Calculated properties

r2SCAN+D4 predicts that WMo3Se2S6 (space group P-6m2) has a ΔHf of -0.89 eV/atom. r2SCAN gives InPd2Sb (space group Fm-3m, No. 225) a ΔHf of -0.32 eV/atom. r2SCAN predicts that NaAu4Al4 (space group I422) has a ΔHf of -0.48 eV/atom. r2SCAN+rVV10 predicts that HgTlSb (space group P63/mmc) has a ΔHf of 0.12 eV/atom. r2SCAN+rVV10 predicts that BiPb3AgTe5 (space group R3m, No. 160) has a ΔHf of -0.35 eV/atom. r2SCAN+rVV10 gives Cu2NaP2 (space group I4/mmm, No. 139) a ΔHf of -0.37 eV/atom. r2SCAN predicts that RuCuO2 (space group R-3m, No. 166) has a ΔHf of -0.75 eV/atom. r2SCAN gives RhTcLi4Si2 (space group P-4m2, No. 115) a ΔHf of -0.47 eV/atom. r2SCAN predicts that RbGaO2 (space group I-42d) has a ΔHf of -2.00 eV/atom. r2SCAN gives Ti2BiNaO6 (space group P21, No. 4) a ΔHf of -2.64 eV/atom. r2SCAN predicts that Zn2CdY2Si (space group P3m1, No. 156) has a ΔHf of -0.49 eV/atom. r2SCAN gives RbScAs2O7 (space group P21/c) a ΔHf of -2.14 eV/atom.